RPBE//rev-vdW-DF2 gives SiH2OH(ads) → SiHOH(ads) + H(ads) on the Mo(321) surface an activation barrier relative to the adsorbed reactant of 0.06 eV.
r2SCAN gives a native O interstitial neighboring a native O interstitial in cubic In2O3 (charge -2) a Bader charge of one In atom 1.4 Å from the defect center of 1.96 e, a Bader charge of one O atom 1.5 Å from the defect center of -1.29 e, a Bader charge of one O atom 1.8 Å from the defect center of -0.73 e, a Bader charge of one O atom 2.2 Å from the defect center of -1.28 e, a Bader charge of one In atom 2.3 Å from the defect center of 1.93 e and an O QTAIM charge (single atom, 2.4 Å from the defect centre, lower-valued of 2 site types there) of -1.27 e.
ωB97M-V//ωB97X-D3(BJ) gives the gas-phase dissociative electron attachment e⁻ + PH2(NMe2) → PH2⁻ + NMe2 (remark: not checked against measurements) a minimum energy thermochemically required for the reaction at 0 K of 1.60 eV.
r²SCAN ΔSCF predicts that substitutional Y in Si (charge +1, atom: Si with 4 Si at 2.35 to 2.38 Å, 3.7 Å from the defect) (remark: such values missed their lab check; one k-point can split like atoms by about 0.3 eV; the frozen core may make Si's shifts 10 to 20% too large) has a binding-energy shift of the Si 2p photoemission peak from its position in the defect-free material of 0.55 eV, an initial-state Si 2p binding-energy shift with respect to the pristine crystal of 0.60 eV and a screening contribution to the Si 2p binding-energy shift with respect to the pristine crystal of -0.05 eV.
LAK on r²SCAN geometries predicts that a Zn atom (bonded to 4 O at 1.93 to 2.06 Å) in amorphous In-Ga-Zn oxide (In:Ga:Zn = 2:1:2) (defect-free, quenched sample 4) (remark: such values missed their lab check; a learned potential made the glass) has a C_Q(⁶⁷Zn) of 23.1 MHz.
rev-vdW-DF2 predicts that CH3CHCHC adsorbed on N/Ti-terminated TiN(100) has a sum of net atomic Bader charges over the adsorbate of -0.60 e, a Δφ on adsorption at 1.07 nm² per adsorbate of 0.40 eV and a highest-frequency harmonic mode of the adsorbate of 2972 1/cm.
HISS gives a Re dopant on a Zr site in monoclinic ZrO2 in No. 14 (net spin 1 μB at charge +2 and 2 μB at charge +1) (remark: the host also self-traps holes; such values missed their lab check) an Eem^vert (h⁺ capture, initial q = +1) of 1.21 eV and a vertical hole photoionization energy of the defect in charge state +2 of 3.38 eV.
ωB97X-D3(BJ) predicts that the ligand redistribution GeH4(g) + SiH3N(CH3)2(g) → GeH3N(CH3)2(g) + SiH4(g) has a ΔSr(T = 298 K, P = 1 bar) of -3.3 J/(mol K) and a reaction zero-point energy change ΔE_ZPE of -1.3 kJ mol⁻¹.